Calculated properties

Si-terminated fluorite CoSi2(111) under a thin melt-quenched Si3N4 layer, layer of 48 atoms per nm², mean of 2 samples, cut with its top layer 0.77 Å above the next (Co) layer, 147 Å² surface cell | r2SCAN (remark: a learned potential made the layer) | average Co–N bond length between deposited atoms and the substrate 2.12 Å | average Co–Si bond length between deposited atoms and the substrate 2.41 Å | average Si–N bond length between deposited atoms and the substrate 1.79 Å | average adsorbate–substrate Si–Si bond length 2.48 Å
Si-terminated fluorite CoSi2(111) under a thin melt-quenched TaN layer, adlayer density 44 atoms/nm², ensemble average of 2 samples, crystal truncated with its outer layer 0.77 Å above the (Co) layer directly beneath, 2D cell area 147 Å² | r2SCAN (remark: a learned potential made the layer) | average Co–N bond length between deposited atoms and the substrate 2.08 Å | average Co–Ta bond length between deposited atoms and the substrate 2.85 Å | average Si–N bond length between deposited atoms and the substrate 1.81 Å | average Si–Ta bond length between deposited atoms and the substrate 2.76 Å